DFT results

[DFT (r2SCAN)] Sr2HfSnO6 (space group P4/m): reciprocal of the direction-averaged inverse hole effective mass = 1.138 m_e
[PET-OMat-S (machine-learned potential)] CdCl4Mn, two-dimensional crystal, -2% uniaxial strain in its plane, at right angles to a shortest lattice vector: ΔE vs. the undeformed cell = 1.432 meV per atom, in-plane uniaxial stress (+ tensile, − compressive) = -0.544 N/m
[DFT-PBE] MoN3Ta2 (space group P-62m, hexagonal): E_form = -0.9 eV atom⁻¹
[DFT-PBE] MgMnS2 (space group C2/m), +0.75% shear strain between [001] and [010]: average distance from each atom to its closest neighbor = 2.442 angstrom, minimum distance from Mn to its nearest neighbors = 2.398 angstrom, longest Mn–neighbour distance in the first coordination sphere = 2.570 angstrom
[RPBE] LiNb2O4 (space group Fd-3m, cubic): mean density of states in a window of roughly ±0.4 eV centred on EF = 0.430 states/eV per atom
[SevenNet-l3i5 (machine-learned potential)] Ba2HfMnO6 (space group P4/mmm, tetragonal) (remark: not the ground state): mean atomic volume = 14 Å³ per atom
[rVV10] lead selenide, two-dimensional crystal, -1% uniaxial strain in its plane, at right angles to a shortest lattice vector: effective mass of electrons = 0.12 m_e
[PET-OMat-S (machine-learned potential)] Fe4GaS8 (space group F-43m, cubic) (remark: not the ground state): mean atomic volume = 16 Å³ per atom
[DFT-PBEsol] CoRu2Sn (space group Fm-3m, cubic): mean density of states in a window of roughly ±0.4 eV centred on EF = 1.350 states/eV per atom, spin polarization ratio near the Fermi energy = -23.11 %, maximum atom-resolved spin moment = 1.856 μ_B
[DFT-PBEsol] CoFePt (space group P3m1, trigonal), on the lattice of FeCoNi: average distance from each atom to its closest neighbor = 2.362 angstrom, average nearest-neighbor distance at the 12-coordinate Pt site = 2.511 angstrom
[DFT-PBE] ZrVF6 (space group I4/mmm): maximum atom-resolved spin moment = 2.627 μ_B
[PBE+D3(BJ)] MoSe4W (space group P-6m2, hexagonal): mean atomic volume = 20 Å³ per atom